Calculated properties

Formula & Symmetry & Functional & ΔHf [eV per atom] \\
\hline
PtNi₂Al & I4̄m2, No. 119 & HSE06 & -0.68 \\